RPBE//r²SCAN+rVV10 gives the ligand transfer F* + GeCl4 → Cl* + GeFCl3, which hands Cl to a top Si atom (originally bonded to 3 O and 1 F) on (101) surface of α-cristobalite SiO2 with 4.9 F/nm² (1.63 nm² cell) (remark: r2SCAN+rVV10 missed its lab check on barriers) an E(TS) − E(adsorbed state) of 2.45 eV, a transition-state energy vs. reactants at infinite separation of 2.71 eV, a reverse activation energy from the adsorbed products of 1.91 eV and an overall energy barrier, desorption included (largest energy rise from any state to any later state) of 2.71 eV. r²SCAN-D4/SMD//B3LYP-D4 gives the aqueous cleavage of the Si-O bond of Si((CH2)3NH2)(OH)2-OSiH3 (a cluster model of a low-k film or a silane's monolayer) by HF with H3O⁺ (3 further explicit waters, etchant at 1 mol/L, its parts already together, associative path) (remark: this method missed its lab check; in ωB97M-V/SMD it lies below a neighboring minimum, so is no barrier from that side) a Gibbs free energy of the second transition state (H transfer) relative to the separated reactants at 25 °C of -14.5 kJ/mol. transition-state theory on rev-vdW-DF2//r²SCAN+rVV10 predicts that tetrakis(dimethylamido)hafnium adsorbed on a full inhibitor layer of bis(dimethylamino)dimethylsilane (bound by SiMe2(NMe2)2 + H* → SiC4H12N* + C2H7N; 2.0 per nm²), less one molecule per cell, on OH/NH-covered β-Si3N4(0001), with 6.0 OH nm⁻² and 6.0 NH nm⁻² (1.50 nm² cell, gas at 10 Pa) (remark: not checked against measurements; the slab has a lower form; with estimated vibrations) has a log10(equilibrium coverage) of the molecularly adsorbed species at 250 °C, as a fraction of sites and with reactions neglected of -6.3. r²SCAN ΔSCF on r²SCAN+rVV10 geometries predicts that a Si atom (in SiH2; bonded to 2 H, and to Co and 2 Si of the surface) of reacted SiH2I2 (split into SiH2 (on Co and Si) and 2 × I (on Co and Si)) on adsorbate-free (111) surface of CoSi2 with Si/Co/Si as its top three atomic layers (coverage 0.91 per nm²) (remark: not checked against measurements; other products may be lower) has an E_B(Si 2p3/2) + Φ(adsorbate-free surface) − E_B(Si 2p3/2, Si bonded to 2 H and 2 I in SiH2I2 gas) of -3.31 eV, a Si 2p3/2 initial-state CLS (vs. Si bonded to 2 H and 2 I in gas-phase SiH2I2, adsorbate-free surface work function added) of -0.49 eV and a final-state (screening) part of the Si 2p3/2 shift (relative to Si bonded to 2 H and 2 I in gaseous SiH2I2, after adding the adsorbate-free surface's work function) of -2.82 eV. DFT-r2SCAN gives a Ga atom (bonded to 4 O; 3.87 Å from the defect) at interstitial H (charge -1; as a hydroxyl; nearest metals Zn at 2.2 Å, Zn at 2.3 Å, Ga at 2.4 Å, In at 2.7 Å and In at 3.0 Å) in amorphous form of InGaZnO4 (remark: not checked against measurements; a learned potential made the glass; it may ionize in a larger cell; metals trap two of the electrons, and in HSE06 such forms are almost never as stable as charge +1; includes a lasting rearrangement of the glass; without the cell's charged background, about 0.2 eV higher per unit of positive charge; with the core hole its sign may differ) an initial-state Ga 1s core-level shift (CLS) from the mean Ga binding energy in the defect-free film of -0.26 eV and a Ga 1s BE shift (initial state only, same atom, defective minus pristine) of -0.05 eV. RPBE on r²SCAN geometries gives one impact of a neutral 50 eV Ar atom on Si(100)-(2×1):H with one H per dimer Si atom (incident along the normal, on a line that passes 1.92 Å from Si 1.2 Å below the top and 0.14 Å from Si 2.5 Å below the top, slab at 0 K, at the moment of the greatest force on the projectile) (remark: not checked against measurements; one trajectory, not a mean) an E_pot relative to the resting slab plus the isolated projectile of 24.98 eV. PBE0-D3(BJ)//ωB97X-D3(BJ) gives the gas-phase ion-pair formation e⁻ + HfEt → Hf⁺ + C2H5⁻ + e⁻ (remark: not checked against measurements; an atom's spin-orbit lowering may be too small) a thermochemical reaction threshold ΔE(0 K) of 9.66 eV. scalar-relativistic Hartree-Fock gives a two-atom system of uncharged N and Mo in free space (lowest electronic state found, relative to the separate atoms) (remark: not checked against measurements) an interaction energy ΔE_int at 0.15 Å of 9692.1 eV, an interaction energy ΔE_int at 0.2 Å of 5710.6 eV, an interaction energy ΔE_int at 0.25 Å of 3635.3 eV, an interaction energy ΔE_int at 0.3 Å of 2389.4 eV, an interaction energy ΔE_int at 0.35 Å of 1624.8 eV and an interaction energy ΔE_int at 0.4 Å of 1143.1 eV.